La₅FeAu₂ [#55] by DFT (r2SCAN) -> density of states at the Fermi level with spin-orbit coupling 0.87 per eV per atom
Sc₄Pd₃Pt [#166] by DFT (r2SCAN) -> density of states at the Fermi level with spin-orbit coupling 0.61 per eV per atom